Calculated properties

r²SCAN, for the best-conducting or the mean polarisation predicts that ZrMoSb [I4/mmm] has a lowest plasmon energy (best-conducting or mean polarization) of 18.88 eV.
r2SCAN predicts that S6ScZr3 [C2/m, monoclinic] has a magnetic moment of 0.00 Bohr magnetons per atom.
r2SCAN predicts that Au3Sr4 [I-43d, cubic] has a magnetic moment of 0.00 Bohr magnetons per atom.
PBE predicts that AgMg2Pd [Fm-3m, cubic] has a V/N of 17.3 Å3/atom.
PBEsol predicts that Cd4PdSr5 [P4/m, tetragonal] has a ρ of 5.53 g/cm3 and an electronic density of states at the Fermi level N(E_F) of 0.70 per eV per atom.
r²SCAN+rVV10 gives Ag3ITe [Pc, monoclinic] a V/N of 26.1 Å3/atom.
r2SCAN gives AsITe [P3m1, trigonal] an electron DOS mass of 1.54 m_e, a lightest principal electron mass of 0.49 m_e, a maximum directional electron effective mass of 0.74 m_e, a vertical energy gap from the conduction band edge to the next band up of 0.32 eV, a valence-band DOS effective mass of 2.76 m_e and a m_h* along the lightest direction of 0.48 m_e.
r²SCAN+D4 predicts that GeP2S6Zn [R3, rhombohedral] has a ρ of 2.93 g/cm3 and a decomposition energy (negative if stable) of 91 meV per atom.